BeCo2O4 in Fd-3m by r2SCAN meta-GGA -> density 5.62 g/cm³, energy above competing phases 18 meV/atom, cohesive energy 5.30 eV/atom
Y5NbMo2O16 in P2/c by DFT (PBEsol) -> density 5.52 g/cm³, energy above competing phases 27 meV/atom
Al7O3N5 in #160 by r2SCAN meta-GGA -> density 3.41 g/cm³, energy above competing phases 84 meV/atom, cohesive energy 5.95 eV/atom; vs measured: Al7O3N5 (21R, R-3m): density 3.31 g/cm³ (calculated from lattice parameters)
LaRu3IrSb12 in #148 by r2SCAN meta-GGA -> density 8.54 g/cm³, energy above competing phases -17 meV/atom, cohesive energy 4.02 eV/atom
FeSi-type RuSi in #198 by r2SCAN meta-GGA -> density 8.24 g/cm³, energy above competing phases -77 meV/atom, cohesive energy 6.14 eV/atom; vs measured: density 8.3 g/cm³ (cubic, T^4)
TiTe in #194 by r²SCAN+rVV10 -> density 6.38 g/cm³, energy above competing phases 50 meV/atom, cohesive energy 4.46 eV/atom, states at Fermi level 0.43 per eV per atom
LiFeP in P4/nmm by DFT (PBEsol) -> density 4.02 g/cm³, states at Fermi level 0.51 per eV per atom
SrPbTiSnS6 in P21/m by r2SCAN meta-GGA -> density 4.83 g/cm³, energy above competing phases 18 meV/atom, cohesive energy 4.25 eV/atom
HfNb3C4 in #164 by r2SCAN meta-GGA -> density 9.11 g/cm³, energy above competing phases 40 meV/atom, cohesive energy 7.74 eV/atom, states at Fermi level 0.45 per eV per atom
Tl2CaSiO4 in #20 by r²SCAN+rVV10 -> density 6.36 g/cm³, energy above competing phases 90 meV/atom, cohesive energy 5.15 eV/atom
Fe5Co2Sn in R-3m by r2SCAN meta-GGA -> density 8.60 g/cm³, energy above competing phases 110 meV/atom, cohesive energy 4.51 eV/atom, states at Fermi level 0.46 per eV per atom
Ag2HgGeTe3S in #8 by r²SCAN+rVV10 -> density 6.48 g/cm³, energy above competing phases 37 meV/atom, cohesive energy 2.84 eV/atom